DFT results

compound & system & method & remark & quadrupolar coupling constant C_Q of ¹¹⁵In [MHz] & net spin within the atom's Voronoi cell [electrons] \\
\hline
c-In2O3 & Mg_In–Ti_In center, charge +1, spin 1/2, on the In site with 6 O at a mean 2.18 Å and the In site with 6 O at a mean 2.19 Å, about C1 symmetry, nucleus: In with 5 O at 2.10 to 2.20 Å, 2.63 Å from the atom with the most spin & PBEsol on HSE06 geometries & a lower, rearranged state exists & 159 & 0.001 \\